Simulation summary

rhombohedral Ga₅AlSb₆ (#146) was studied in PBEsol, where its density equals 5.337 g/cm³, its mean distance to the nearest neighbour equals 2.646 Å, its lattice constant a equals 7.474 Å, its lattice constant c equals 21.34 Å and its mean distance from the Sb site to its 4 nearest neighbours equals 2.651 Å.

orthorhombic TaSi₅Ge₆ (#25) was studied in PBEsol, where its density equals 4.781 g/cm³, its mean distance to the nearest neighbour equals 2.410 Å, its lattice constant a equals 3.889 Å, its lattice constant b equals 11.97 Å, its lattice constant c equals 5.651 Å and its mean distance from the Ta site to its 4 nearest neighbours equals 2.531 Å.

monoclinic PtCo₇Ge₇Si (#8) was studied in PBEsol, where its density equals 9.158 g/cm³, its mean distance to the nearest neighbour equals 2.316 Å, its lattice constant a equals 12.06 Å, its lattice constant b equals 6.444 Å, its lattice constant c equals 5.337 Å and its β of the conventional cell equals 90.41 °.

Within PBEsol, tetragonal NaYSi₂O₆ (#123) is found to have a density of 4.849 g/cm³, a mean distance to the nearest neighbour of 1.910 Å, a lattice constant a of 3.549 Å, a lattice constant c of 7.180 Å and a mean distance from the Si site to its 6 nearest neighbours of 1.788 Å.